Simulation summary

When WAs2 (space group C2/m) is calculated with HSE03, the electronic density of states near the Fermi level (within about 0.4 eV) is 0.300 states/eV per atom.
We ran DFT (PBEsol) on a neutral Rb vacancy (site 2 of 2) in Rb2KTlBr4 (space group P2/m) (32-atom cell, from the pure elements) and found that its formation enthalpy is 4.17 eV.
When Fr2NbBr6 (space group Fm-3m) is calculated with DFT (PBEsol), the cell volume per atom is 34.7 Å³/atom.
We ran HISS+SOC on the (100) tetragonal Cs₂AgCuBr₆ surface (space group I4/mmm) (3.7 Å thick) and found that its conduction band minimum below the vacuum level is 5.60 eV.
We ran PBEsol+DMFT on a Hf substitutional on Ga (HfGa) in cubic FeCo₂Ga (space group Fm3̄m) (25% Hf doping) and found that its largest long-lived d-shell local moment in the paramagnetic state is 2.624 Bohr magnetons and its highest instantaneous on-site magnetic moment of the d electrons is 2.807 Bohr magnetons.
We ran PET-MAD-S 1.6 (machine-learned potential) on rhombohedral Al₂S₃ (space group R3̄c) and found that its arithmetic mean of the Voigt and Reuss shear moduli is 57.23 GPa, its aggregate Young's modulus Y (VRH) is 145.9 GPa, its C11 is 192.0 GPa, its C12 is 73.74 GPa, its C13 is 61.87 GPa and its C33 is 191.0 GPa.
When the (100) tetragonal MgScHf surface (space group P4/nmm) (11.1 Å thick) is calculated with BEEF-vdW, the WF is 3.41 eV.
When a Hf substitutional on Sc (HfSc) in hexagonal ScTi₃ (space group P6₃/mmc) (1/6 substitution) is calculated with hybrid DFT (HSE06), the electronic density of states near the Fermi level (within about 0.4 eV) is 0.666 states/eV per atom.
When a neutral vacant Ge site (VGe) in tetragonal YbRu₂Ge₂ (space group I4/mmm) (periodic cell with 25 atoms) is calculated with DFT (PBEsol) (remark: doubtful), the electronic density of states near the Fermi level (within about 0.4 eV) is 3.181 states/eV per atom.
When the (112̄0) rhombohedral Y₄PtZn₂Al surface (space group R3̄m) (5.0 Å thick) is calculated with r²SCAN+SOC (remark: doubtful: it includes the strain energy of another functional's geometry), the specific surface energy is 1.10 J/m².
We ran PET-MAD-S 1.6 (machine-learned potential) on the (100) orthorhombic SrMgPd surface (space group Pnma) (11.3 Å thick) and found that its specific surface energy is 0.90 J/m².
We ran DFT (r2SCAN) on a neutral Ba self-interstitial (Baᵢ) in monoclinic Ba₃Pt₇Pd₂ (space group C2/m) (periodic cell with 36 atoms) and found that its maximum displacement of a host atom from its unrelaxed position is 1.375 angstrom.